Simulation summary

crystal & symmetry & functional & mean Bader charge on barium atoms [e] & mean Bader charge on strontium atoms [e] & mean Bader charge on copper atoms [e] & mean Bader charge on cobalt atoms [e] & mean Bader charge on oxygen atoms [e] \\
\hline
Ba$_3$Sr$_5$Cu$_6$Co$_2$O$_{24}$ & Cm, no. 8 & r²SCAN & 1.59 & 1.64 & 1.39 & 1.75 & -1.03 \\